Simulation summary

We ran r²SCAN+rVV10 on ordered InAs$_{0.25}$P$_{0.75}$ (P$\bar{4}$3m) (at 600 K) and found that its κ$_{lat}$ is 15 W/m-K, its lattice thermal conductivity κ$_l$ in the absence of isotopic disorder is 15 W/m-K, its polycrystalline lattice thermal conductivity (100 nm grain size) is 5.5 W/m-K, its lattice component of thermal diffusivity is 9.9 mm²/s, its isochoric heat capacity per unit volume is 1.55 MJ/(m³ K) and its anharmonic phonon line width in % of frequency (heat-capacity-weighted average) is 1.6.